First-principles data

| formula | symmetry | system | observed | functional | remark | formation energy per atom [eV per atom] |
|---|---|---|---|---|---|---|
| As3B2BiIn2 | Fmm2 | - | - | RPA@r2SCAN | - | 0.3 |
| FePt4Rh | Amm2 | - | - | DFT (LDA) | doubtful: it includes the strain energy of another functional's geometry | 0.0 |
| krypton(II) fluoride (KrF2) | Fm-3m | - | KrF2 (solid): formation enthalpy = 18.8 kJ/mol (298 K) | r2SCAN+D3(BJ) | - | 0.8 |
| IrRhW6 | Pm-3 | - | - | rev-vdW-DF2 | - | 0.0 |
| BeCd6Te7 | R3 | - | - | DFT-PBEsol | - | -0.4 |
| AgAu3In4O8 | R-3m | - | - | r2SCAN+D3(BJ) | doubtful: it includes the strain energy of another functional's geometry | -1.2 |
| SrP6 | Fddd | - | - | DFT (LDA) | doubtful: it includes the strain energy of another functional's geometry | -0.2 |
| Bi4Mg2Sr3 | C2/m | - | - | DFT (LDA) | doubtful: it includes the strain energy of another functional's geometry | -0.8 |
| Ge3HfSiW | C2 | - | - | DFT-r2SCAN | - | -0.1 |
| Cr2La3N6 | I4/mmm | FM | - | MS-PBEl | doubtful: it includes the strain energy of another functional's geometry | -0.9 |
| Co3Ge3Pd2 | P3m1 | - | - | MACE-MPA-0 (machine-learned potential) | - | 0.0 |
| CdO9Sb2Sr3 | P-3m1 | - | - | DFT-PBEsol | - | -2.1 |